DFT results

According to r²SCAN, In₄PN₃ [P6₃mc] has an E_f of -0.10 eV atom⁻¹.
At the r2SCAN+rVV10+SOC level, CaSb₃ [C2/m] shows a DOS within ~0.4 eV of EF of 0.181 states/eV per atom.
According to r²SCAN, a substitutional S impurity at the I site in Cs₂TaI₆ [Fm3̄m] (1 in every 24 substituted) has an a-axis lattice constant of 11.64 Å, an average distance from the dopant site to its nearest neighbor of 2.180 Å and a volume change per atom of -0.620 %.
According to HSE06, an Ir₈Co(1 1 0) slab [I4/mmm] (t_film = 11.4 Å) has a DOS within ~0.2 eV of EF of 0.756 states/eV per atom.